First-principles data

Calculations on Ru6Cu3Sb8 (space group P-3m1, No. 164) with r2SCAN meta-GGA (remark: metallic, and in good metals electrons carry most of the heat) yield a B/G of 1.81, a P-wave velocity VP of 5.15 km s⁻¹, a sound velocity vT (shear mode) of 2.90 km s⁻¹, a Debye velocity of 3.23 km s⁻¹, a TD of 362 K and a minimal lattice thermal conductivity (k_min) of 0.87 W/(m·K).

Calculations on La3AsP2 (space group I4/mmm, No. 139) with r2SCAN+rVV10 (remark: metallic, and in good metals electrons carry most of the heat) yield a B/G of 1.60, a P-wave velocity VP of 5.06 km s⁻¹, a sound velocity vT (shear mode) of 2.95 km s⁻¹, a Debye velocity of 3.27 km s⁻¹, a TD of 320 K and a minimal lattice thermal conductivity (k_min) of 0.66 W/(m·K).

Calculations on C12H32Br2CoO10 (space group P-1) with r2SCAN+rVV10 yield a B/G of 2.24, a P-wave velocity VP of 3.67 km s⁻¹, a sound velocity vT (shear mode) of 1.94 km s⁻¹, a Debye velocity of 2.17 km s⁻¹, a TD of 312 K and a minimal lattice thermal conductivity (k_min) of 0.98 W/(m·K).

Calculations on CuFe2Rh3S8 (space group R3m, No. 160) with r2SCAN meta-GGA yield a B/G of 2.28, a P-wave velocity VP of 5.70 km s⁻¹, a sound velocity vT (shear mode) of 3.00 km s⁻¹, a Debye velocity of 3.36 km s⁻¹, a TD of 388 K and a minimal lattice thermal conductivity (k_min) of 0.98 W/(m·K).

Calculations on CaY12Co6 (space group Im-3, No. 204) with r2SCAN meta-GGA (remark: metallic, and in good metals electrons carry most of the heat) yield a B/G of 1.95, a P-wave velocity VP of 3.71 km s⁻¹, a sound velocity vT (shear mode) of 2.05 km s⁻¹, a Debye velocity of 2.28 km s⁻¹, a TD of 230 K and a minimal lattice thermal conductivity (k_min) of 0.50 W/(m·K).

Calculations on YAl7N8 (space group Cm, No. 8) with r2SCAN meta-GGA yield a B/G of 2.02, a P-wave velocity VP of 9.33 km s⁻¹, a sound velocity vT (shear mode) of 5.10 km s⁻¹, a Debye velocity of 5.68 km s⁻¹, a TD of 754 K and a minimal lattice thermal conductivity (k_min) of 2.2 W/(m·K).

Calculations on Al(IO3)3 (aluminum iodate) (space group P6_3, No. 173) with r2SCAN meta-GGA yield a B/G of 1.64, a P-wave velocity VP of 3.82 km s⁻¹, a sound velocity vT (shear mode) of 2.22 km s⁻¹, a Debye velocity of 2.46 km s⁻¹, a TD of 303 K and a minimal lattice thermal conductivity (k_min) of 0.78 W/(m·K).

With r2SCAN meta-GGA, we obtain for SrAuGa (space group Imm2) (remark: metallic, and in good metals electrons carry most of the heat) a B/G of 2.28, a P-wave velocity VP of 3.19 km s⁻¹, a sound velocity vT (shear mode) of 1.68 km s⁻¹, a Debye velocity of 1.88 km s⁻¹, a TD of 194 K and a minimal lattice thermal conductivity (k_min) of 0.44 W/(m·K).

Calculations on Tl2Ni(CN)4 (space group P2_1/c, No. 14) with r2SCAN meta-GGA yield a B/G of 2.63, a P-wave velocity VP of 2.50 km s⁻¹, a sound velocity vT (shear mode) of 1.26 km s⁻¹, a Debye velocity of 1.41 km s⁻¹, a TD of 160 K and a minimal lattice thermal conductivity (k_min) of 0.40 W/(m·K).

Calculations on ordered ZnGeAs0.5P1.5 (space group C2, No. 5) with r2SCAN meta-GGA yield a B/G of 1.54, a P-wave velocity VP of 5.79 km s⁻¹, a sound velocity vT (shear mode) of 3.41 km s⁻¹, a Debye velocity of 3.78 km s⁻¹, a TD of 411 K and a minimal lattice thermal conductivity (k_min) of 0.94 W/(m·K).

With r2SCAN+rVV10, we obtain for Mg2In2Se4S (space group P-3m1, No. 164) a B/G of 2.22, a P-wave velocity VP of 3.63 km s⁻¹, a sound velocity vT (shear mode) of 1.93 km s⁻¹, a Debye velocity of 2.15 km s⁻¹, a TD of 220 K and a minimal lattice thermal conductivity (k_min) of 0.49 W/(m·K).

With r2SCAN meta-GGA, we obtain for La2RuN3 (space group Immm, No. 71) a B/G of 1.89, a P-wave velocity VP of 6.01 km s⁻¹, a sound velocity vT (shear mode) of 3.35 km s⁻¹, a Debye velocity of 3.73 km s⁻¹, a TD of 445 K and a minimal lattice thermal conductivity (k_min) of 1.1 W/(m·K).

Calculations on LaVN3 (space group P1, No. 1) with r2SCAN meta-GGA yield a B/G of 1.88, a P-wave velocity VP of 6.10 km s⁻¹, a sound velocity vT (shear mode) of 3.41 km s⁻¹, a Debye velocity of 3.79 km s⁻¹, a TD of 482 K and a minimal lattice thermal conductivity (k_min) of 1.3 W/(m·K).

Calculations on K2Cu3US5 (space group Cmcm, No. 63) with r2SCAN meta-GGA (remark: metallic, and in good metals electrons carry most of the heat) yield a B/G of 1.77, a P-wave velocity VP of 3.85 km s⁻¹, a sound velocity vT (shear mode) of 2.19 km s⁻¹, a Debye velocity of 2.43 km s⁻¹, a TD of 258 K and a minimal lattice thermal conductivity (k_min) of 0.58 W/(m·K).

With r2SCAN meta-GGA, we obtain for Ni8Ru (space group I4/mmm) (remark: metallic, and in good metals electrons carry most of the heat) a B/G of 2.07, a P-wave velocity VP of 6.16 km s⁻¹, a sound velocity vT (shear mode) of 3.34 km s⁻¹, a Debye velocity of 3.73 km s⁻¹, a TD of 499 K and a minimal lattice thermal conductivity (k_min) of 1.4 W/(m·K).

Calculations on FeTiO3 (ferrous titanate) (space group Cc, No. 9) with r2SCAN+U yield a B/G of 2.47, a P-wave velocity VP of 7.61 km s⁻¹, a sound velocity vT (shear mode) of 3.90 km s⁻¹, a Debye velocity of 4.37 km s⁻¹, a TD of 593 K and a minimal lattice thermal conductivity (k_min) of 1.8 W/(m·K).

Calculations on SnSbSe2 (space group P2_1/m, No. 11) with r2SCAN+rVV10 (remark: metallic, and in good metals electrons carry most of the heat) yield a B/G of 1.93, a P-wave velocity VP of 2.82 km s⁻¹, a sound velocity vT (shear mode) of 1.56 km s⁻¹, a Debye velocity of 1.74 km s⁻¹, a TD of 171 K and a minimal lattice thermal conductivity (k_min) of 0.36 W/(m·K).

Calculations on VCu4Zn5 (space group P4/mmm) with r2SCAN meta-GGA (remark: metallic, and in good metals electrons carry most of the heat) yield a B/G of 2.61, a P-wave velocity VP of 4.90 km s⁻¹, a sound velocity vT (shear mode) of 2.47 km s⁻¹, a Debye velocity of 2.77 km s⁻¹, a TD of 353 K and a minimal lattice thermal conductivity (k_min) of 1.0 W/(m·K).

With r2SCAN meta-GGA, we obtain for Ca2MgPt7P3 (space group I-4m2) (remark: metallic, and in good metals electrons carry most of the heat) a B/G of 2.80, a P-wave velocity VP of 4.47 km s⁻¹, a sound velocity vT (shear mode) of 2.20 km s⁻¹, a Debye velocity of 2.47 km s⁻¹, a TD of 287 K and a minimal lattice thermal conductivity (k_min) of 0.75 W/(m·K).

Calculations on Ba2MgAg4Ga3 (space group P-4m2, No. 115) with r2SCAN meta-GGA (remark: metallic, and in good metals electrons carry most of the heat) yield a B/G of 5.00, a P-wave velocity VP of 3.11 km s⁻¹, a sound velocity vT (shear mode) of 1.23 km s⁻¹, a Debye velocity of 1.40 km s⁻¹, a TD of 144 K and a minimal lattice thermal conductivity (k_min) of 0.37 W/(m·K).

Calculations on Am2Ge2O7 (space group Fd-3m, No. 227) with r2SCAN meta-GGA yield a B/G of 1.98, a P-wave velocity VP of 5.95 km s⁻¹, a sound velocity vT (shear mode) of 3.27 km s⁻¹, a Debye velocity of 3.64 km s⁻¹, a TD of 477 K and a minimal lattice thermal conductivity (k_min) of 1.3 W/(m·K).

Calculations on MgGa3Al2 (space group Cmmm) with r2SCAN meta-GGA (remark: metallic, and in good metals electrons carry most of the heat) yield a B/G of 3.65, a P-wave velocity VP of 4.38 km s⁻¹, a sound velocity vT (shear mode) of 1.96 km s⁻¹, a Debye velocity of 2.21 km s⁻¹, a TD of 255 K and a minimal lattice thermal conductivity (k_min) of 0.69 W/(m·K).

Calculations on Tl2PbHfSe4 (space group C2/c, No. 15) with r2SCAN+rVV10 yield a B/G of 1.85, a P-wave velocity VP of 3.03 km s⁻¹, a sound velocity vT (shear mode) of 1.70 km s⁻¹, a Debye velocity of 1.89 km s⁻¹, a TD of 186 K and a minimal lattice thermal conductivity (k_min) of 0.39 W/(m·K).

With r2SCAN+rVV10, we obtain for Ag2Sn3Se8 (space group C2/m, No. 12) (remark: metallic, and in good metals electrons carry most of the heat) a B/G of 3.31, a P-wave velocity VP of 3.42 km s⁻¹, a sound velocity vT (shear mode) of 1.59 km s⁻¹, a Debye velocity of 1.79 km s⁻¹, a TD of 180 K and a minimal lattice thermal conductivity (k_min) of 0.42 W/(m·K).